Simulation summary

Crystal & Space group & Functional & Result \\
\hline
tetragonal Be₂CuAlTe₄ & #121 & r2SCAN meta-GGA & lattice constant a 5.839 Å; lattice constant c 11.73 Å; density 5.138 g/cm³; mean distance to the nearest neighbour 2.506 Å; shortest distance from Te to its first shell of neighbours 2.479 Å; longest distance from Te to its first shell of neighbours 2.620 Å \\
tetradymite Te₂Bi₂S & - & r2SCAN+D3(BJ) & energy of formation -0.36 eV per atom \\